crystal & case & theory & remark & W 4f7/2 XPS peak position on a Fermi-referenced binding-energy scale calibrated with one measured line [eV] & W 4f7/2 binding energy shift relative to the substrate peak [eV] \\
\hline
pristine W(110) & surface W atom (bonded to 10 W, and to N of the adsorbate; 0.1 Å above the adsorbate-free surface's top heavy atom) beside intact adsorbed pyrrole, coverage 0.88 per nm² & PBEsol ΔSCF on r²SCAN+rVV10 geometries & its lab check passed, but had no case like this & 31.43 & 0.04 \\